DFT results

tetragonal Ni2AuGa2 (P4/mbm) / r²SCAN / number of electrons in occupied 4p states per Ga atom: 2.5 / gallium 4p band centre (filled states only, Fermi level at zero): -4.32 eV
rhombohedral Mg3Pd4 (R-3) / r²SCAN / ρλ along the worst axis: 17.1 ×10⁻¹⁶ Ω m²
Sr2RhPt3Si4 (P-4m2) / r²SCAN / elastic tensor component C11: 193 GPa / elastic tensor component C12: 75.0 GPa / elastic tensor component C13: 100 GPa / elastic tensor component C33: 176 GPa / elastic tensor component C44: 76.4 GPa / elastic tensor component C66: 24.6 GPa
tetragonal ordered Mg0.2Cd0.8Se (I-4) / r²SCAN+rVV10 / bulk modulus K: 53 GPa
monoclinic Cs7Fe2O8 (P21/c) / r²SCAN+U / electron DOS effective mass: 8.1 m0 / effective density of states in the conduction band at room temperature: 5.8e+20 cm^-3 / CB1–CB2 separation within the CBM spin channel: 0.00 eV / energy of the opposite-spin conduction band minimum above the CBM: 1.30 eV / hole effective mass m_p*: 25 m0 / hole density-of-states effective mass: 7.2 m0
monoclinic KTl2PuF6 (C2/m) / r²SCAN shifted to the HSE06 gap / refractive index along the b axis at 589 nm: 1.67 / refractive index approximately perpendicular to (001) at a wavelength of 589 nm: 1.68 / index of refraction at 9° to the a-axis for a wavelength of 589 nm: 1.71
orthorhombic GdRuCu (Imma) / r²SCAN / Re(ε) at 633 nm: -1.4 / imaginary part of the dielectric function at 633 nm: 27
tetragonal CaFe2Al2B (P4/mmm) / r²SCAN / enthalpy of formation: -0.18 eV per atom
tetragonal Ba8Bi5Se (I-4) / r²SCAN+rVV10 / number of electrons in occupied 5p states per Ba atom: 6.0 / barium 5p band centre (filled states only, Fermi level at zero): -13.44 eV / number of electrons in occupied 6s states per Bi atom: 1.8 / bismuth 6s band centre (filled states only, Fermi level at zero): -9.35 eV / number of electrons in occupied 6p states per Bi atom: 4.8 / bismuth 6p band centre (filled states only, Fermi level at zero): -0.81 eV
C8H8ClN3S (P-1) / r²SCAN+rVV10 / VB1–VB2 splitting: 0.02 eV
monoclinic Ba2AlH7 (C2/c) / r²SCAN + SOC / r²SCAN energy gap with spin-orbit interaction: 3.47 eV
orthorhombic ZrNi5B2 (Immm) / r²SCAN / N(E_F): 0.39 per eV per atom